Computed values

Q: What does PBE give for the (010) surface of InGaAlBSb4 in Cm (6.4 Å film)?
A: The mean distance to the nearest neighbour is 2.501 Å, the distance between the film's outermost nuclei is 5.094 Å and the shortest distance between two atoms is 2.249 Å.

Task: estimate the PBE result for RhPt (1 0 1) in P4/mmm, tetragonal (film thickness 20.3 Å).
Answer: mean distance to the nearest neighbour 2.738 Å, distance between the film's outermost nuclei 18.01 Å and shortest distance between two atoms 2.724 Å

Task: estimate the LDA result for a sheet of Sn2Ge2H (outermost H replaced by Cl).
Answer: mean distance to the nearest neighbour 2.433 Å, height between the outermost atoms 15.79 Å and distance from a replaced site to the nearest atom of the rest of the film 2.313 Å

Q: What does PBE give for ordered NbAs0.5P0.5 (0 1 0) in Pc, monoclinic (film thickness 14.5 Å)?
A: The mean distance to the nearest neighbour is 2.535 Å, the distance between the film's outermost nuclei is 13.65 Å and the shortest distance between two atoms is 2.401 Å.

Q: What does PBE give for GaBP2 (1 0 0) in P-4m2, tetragonal (film thickness 15.8 Å)?
A: The mean distance to the nearest neighbour is 2.119 Å, the distance between the film's outermost nuclei is 15.09 Å and the shortest distance between two atoms is 1.897 Å.

Q: What does PBE give for NbRu2Al (1 1 0) in P4/mmm, tetragonal (film thickness 6.6 Å)?
A: The mean distance to the nearest neighbour is 2.610 Å, the distance between the film's outermost nuclei is 4.583 Å and the shortest distance between two atoms is 2.531 Å.

Task: estimate the PBE result for the (0 0 1) face of Ca2Sn (dicalcium stannide) in Pnma, orthorhombic (film thickness 9.6 Å).
Answer: mean distance to the nearest neighbour 3.200 Å, distance between the film's outermost nuclei 8.719 Å and shortest distance between two atoms 3.114 Å

Q: What does PBEsol give for a (001) film of TiSi (titanium monosilicide) (ca. 10 Å thick, outermost silicon exchanged for aluminum)?
A: The mean distance to the nearest neighbour is 2.482 Å, the height between the outermost atoms is 9.617 Å and the distance from a replaced site to the nearest atom of the rest of the film is 2.499 Å.

Q: What does PBE give for the (11-20) surface of Si2CGe in R3m (6.9 Å film)?
A: The mean distance to the nearest neighbour is 2.015 Å, the distance between the film's outermost nuclei is 6.818 Å and the shortest distance between two atoms is 1.844 Å.

Q: What does r²SCAN+D3(BJ) give for a sheet of tolbachite (cupric chloride) (4-layer stack)?
A: The mean distance to the nearest neighbour is 2.277 Å, the height between the outermost atoms is 19.97 Å and the mean spacing of the layers is 5.750 Å.

Q: What does PBEsol give for TiPdSi2 (0 1 0) in P2_1/m, monoclinic (film thickness 3.5 Å)?
A: The mean distance to the nearest neighbour is 2.452 Å, the distance between the film's outermost nuclei is 2.174 Å and the shortest distance between two atoms is 2.314 Å.

Task: estimate the PBEsol result for the (10-10) face of MoN (molybdenum mononitride) in P6_3/mmc, hexagonal (film thickness 7.4 Å).
Answer: mean distance to the nearest neighbour 2.105 Å, distance between the film's outermost nuclei 6.254 Å and shortest distance between two atoms 2.085 Å